Calculated properties

| Crystal | Space group | Method | Remark | Result |
|---|---|---|---|---|
| Sc2GeTe4 | P2/m | r2SCAN+rVV10 | - | shear modulus G 31 GPa; elastic modulus (E) 77 GPa |
| CdAlSbTe | R3m | r²SCAN | - | aa component of the lattice thermal conductivity tensor at 300 K (BTE with r2SCAN force constants) 9.76 W/mK; lattice contribution to the thermal conductivity along b at 300 K (Boltzmann transport, r2SCAN meta-GGA) 9.76 W/mK; c-axis lattice thermal conductivity at 300 K from the Boltzmann transport equation with r2SCAN 7.01 W/mK; mean free path above which phonons carry half of the heat at 300 K (Boltzmann transport, r²SCAN) 60.0 nm; isotopically pure average lattice thermal conductivity at 300 K (r2SCAN, BTE) 9.03 W/mK; r2SCAN BTE 4ph share of heat-carrying phonon scattering at T = 300 K 20.0 % |
| LiCaSb | Pnma | Boltzmann equation in the hybrid HSE06 | - | κC/(κP + κC) at 300 K (phonon BTE, HSE06) 3.00 %; lattice thermal conductivity anisotropy ratio κ_max/κ_min at 300 K (BTE, HSE06) 1.53; smallest eigenvalue of κ_lat (HSE06, phonon BTE, T = 300 K) 2.77 W/mK; average phonon linewidth-to-frequency ratio at 300 K from the Boltzmann transport equation with HSE06 1.80 %; average lattice thermal conductivity at 300 K (HSE06) 3.69 W/mK |
| Ca6SiO8 | Fm-3m | r²SCAN | - | r2SCAN-BTE phonon thermal conductivity at 300 K, maximised over all directions 7.65 W/mK |
| Nd3CuO | Cmcm | r²SCAN | 4f moments left out | largest atomic magnetic moment 0.03 μB; saturation magnetisation μ_0M_s 0.03 T; magnitude of the spin polarisation P at the Fermi energy 2 % |
| TlZnGaO4 | R3m | r²SCAN | - | total magnetic moment per atom 0.00 μB per atom |
| Hf5GaSn3 | P6_3/mcm | r2SCAN+rVV10 | - | total magnetic moment per atom 0.00 μB per atom |
| Hf2CN | R-3m | r2SCAN, for the best-conducting or the mean polarisation | above a zero of ε1 at 2.32 eV that is too damped to count | energy ħω_pl of the lowest plasma resonance (highest-conductivity or mean polarisation) 22.39 eV |